First-principles data

formula & system & functional & remark & dTS(H–Br) of the bond formed in the reaction [Å] & dTS(Mo–O) of the bond formed in the reaction [Å] & O–H separation at the saddle point for the bond that breaks [Å] & Mo–Br separation at the saddle point for the bond that breaks [Å] & lower limit of the transition-state imaginary frequency [cm^-1] & zero-point energy difference between the transition state and the separated reactants [eV] \\
\hline
amorphous Al2O3 with 7.2×10¹⁴ OH/cm² & reaction O-H* + MoO2Br2 → O-MoO2Br* + HBr, 1.11 nm² cell & r2SCAN+rVV10 & one patch of a glass that a learned potential made; other bonds change too; the slab has a lower form & 1.72 & 1.90 & 1.20 & 3.45 & 439 & -0.08 \\